1. ZrMoS4 (space group Pmmn), +3.6% uniaxial strain along [100], other dimensions held: OFR2 N(E) within ~0.4 eV of EF 0.602 states/eV per atom
2. Pb4Ir2Pt2C3N (space group #69): SG4 N(E) within ~0.4 eV of EF 0.388 states/eV per atom
3. intermetallic ZrSc3Mo6Cr2 (space group #160): AM05 N(E) within ~0.4 eV of EF 1.013 states/eV per atom
4. intermetallic Co4AgRuAl4 (space group #10): PBEsol+SOC N(E) within ~0.4 eV of EF 0.901 states/eV per atom, largest atomic spin magnetic moment 1.343 μB, magnitude of the largest atomic orbital magnetic moment 0.060 μB, excess enthalpy over a mechanical mixture of R-3m Co2AgAl2 and R-3m Co2RuAl2 34.58 meV atom⁻¹
5. hafnium tantalum zirconium nitride Hf2TaZr3N6 (space group #155): r2SCAN N(E) within ~0.4 eV of EF 0.291 states/eV per atom
6. ytterbium niobium oxide Yb6NbO12 (space group #148): HSE06 N(E) within ~0.4 eV of EF 0.578 states/eV per atom
7. Hf4RhAu (space group P4/mmm): TM N(E) within ~0.4 eV of EF 0.608 states/eV per atom
8. Si4GeC3 (space group #215): TM N(E) within ~0.4 eV of EF 0.188 states/eV per atom, excess enthalpy over a mechanical mixture of F-43m SiC and F-43m SiGe 395.3 meV atom⁻¹
9. Y2In2Se (space group C2/m): HSE06 N(E) within ~0.4 eV of EF 0.205 states/eV per atom
10. Ir2Cu2Pd (space group C2/m): LDA N(E) within ~0.4 eV of EF 0.744 states/eV per atom, excess enthalpy over a mechanical mixture of R-3m Ir2Pd3 and R-3m Ir2Cu3 -39.44 meV atom⁻¹
11. Pb3Si4Ge (space group #6): r2SCAN+rVV10 N(E) within ~0.4 eV of EF 0.209 states/eV per atom
12. CrWMo2Pt8 (space group I4/mmm): TPSS N(E) within ~0.4 eV of EF 0.751 states/eV per atom, electron spin polarization in an energy window around EF 3.09 %, largest atomic spin magnetic moment 1.423 μB
13. strontium cadmium copper oxide SrCdCu4O6 (space group #25), +2.4% biaxial strain in the (001) plane: AM05+U N(E) within ~0.4 eV of EF 0.302 states/eV per atom
14. tantalum molybdenum nitride Ta5MoN6 (space group #189): PBEsol N(E) within ~0.4 eV of EF 0.251 states/eV per atom, GH 243.3 GPa, Hill Young's modulus EH 597.1 GPa, C11 672.9 GPa, C12 197.2 GPa, C13 179.9 GPa
15. intermetallic TiNb3Ru (space group #160): MS0 N(E) within ~0.4 eV of EF 0.894 states/eV per atom, excess enthalpy over a mechanical mixture of R-3m Ti4Ru and R-3m Nb4Ru 33.32 meV atom⁻¹
16. intermetallic ZrTiV10 (space group #12): HISS N(E) within ~0.4 eV of EF 1.050 states/eV per atom
17. HfSi2GeSe8 (space group #35): TASK N(E) within ~0.4 eV of EF 0.247 states/eV per atom
18. Sc2AsN (space group #123): r2SCAN-L N(E) within ~0.4 eV of EF 0.085 states/eV per atom
19. MnIn4 (space group Im-3m): PBEsol+SOC N(E) within ~0.4 eV of EF 0.419 states/eV per atom, largest atomic spin magnetic moment 2.266 μB, magnitude of the largest atomic orbital magnetic moment 0.003 μB
20. hafnium zirconium tin telluride HfZrSn2Te8 (space group #119): r2SCAN+SOC N(E) within ~0.4 eV of EF 0.338 states/eV per atom
21. intermetallic W3Zn2CdGa6 (space group #69): r2SCAN N(E) within ~0.4 eV of EF 0.126 states/eV per atom
22. Ba8SbP3 (space group #38): PBEsol (remark: doubtful) N(E) within ~0.4 eV of EF 0.617 states/eV per atom
23. intermetallic Ti2CuZn (space group #65): r2SCAN+rVV10 N(E) within ~0.4 eV of EF 0.725 states/eV per atom, electron spin polarization in an energy window around EF -4.85 %, largest atomic spin magnetic moment 0.662 μB
24. La3Y2LuSb3Bi3 (space group Cm): PBEsol N(E) within ~0.4 eV of EF 0.194 states/eV per atom, GH 31.53 GPa, Hill Young's modulus EH 80.22 GPa, maximum zone-centre vibrational frequency of the computational cell 159.4 cm⁻¹, excess enthalpy over a mechanical mixture of R3m LaYSbBi and R3m LaLuSbBi 1.004 meV atom⁻¹, Poisson's ratio (Voigt–Reuss–Hill average) 0.272
25. intermetallic Cu3Co (space group #221): r2SCAN N(E) within ~0.4 eV of EF 0.480 states/eV per atom, electron spin polarization in an energy window around EF -41.83 %, maximum zone-centre vibrational frequency of the computational cell 269.4 cm⁻¹, largest atomic spin magnetic moment 1.797 μB
26. intermetallic CrMo2Pd6Zn3 (space group #65): PBEsol+SOC (remark: not the ground state) N(E) within ~0.4 eV of EF 0.600 states/eV per atom, largest atomic spin magnetic moment 3.015 μB, magnitude of the largest atomic orbital magnetic moment 0.017 μB
27. Cu2ZnGeSe3Te (space group #8): r2SCAN N(E) within ~0.4 eV of EF 0.097 states/eV per atom, maximum zone-centre vibrational frequency of the computational cell 253.4 cm⁻¹
28. W4Si3C (space group #42): PBEsol N(E) within ~0.4 eV of EF 0.355 states/eV per atom, GH 109.3 GPa, Hill Young's modulus EH 285.9 GPa, maximum zone-centre vibrational frequency of the computational cell 500.9 cm⁻¹, excess enthalpy over a mechanical mixture of P-6m2 WC and P-6m2 WSi 264.6 meV atom⁻¹, Poisson's ratio (Voigt–Reuss–Hill average) 0.307
29. Ta3Sn (space group Cmmm): r2SCAN N(E) within ~0.4 eV of EF 0.662 states/eV per atom
30. intermetallic MnFe2Ga3 (space group #65): PBEsol N(E) within ~0.4 eV of EF 0.666 states/eV per atom, GH 68.69 GPa, Hill Young's modulus EH 178.1 GPa, largest atomic spin magnetic moment 2.578 μB, Poisson's ratio (Voigt–Reuss–Hill average) 0.296, speed of sound (longitudinal, polycrystalline) 5.332 km s⁻¹
31. intermetallic MgCdInBi (space group #47): r2SCAN+D3(BJ)-ATM N(E) within ~0.4 eV of EF 0.363 states/eV per atom
32. intermetallic Zr4AgGa (space group #97): HSE06 N(E) within ~0.4 eV of EF 0.789 states/eV per atom